DFT results

1. 4H-SiC (P6$_3$mc, no. 186), chlorine–silicon defect pair (Cl$_{C}$–Si$_{C}$), 4H polytype, charge +2, spin 1/2, on the hexagonal site of C and the quasi-cubic site of C, about Cs symmetry, nucleus: Si with 4 Si at 2.13 to 2.17 Å, part of the defect, 3.41 Å from the atom with the most spin: PBEsol on HSE06 geometries net spin on the atom (in its Voronoi cell) 0.000 electrons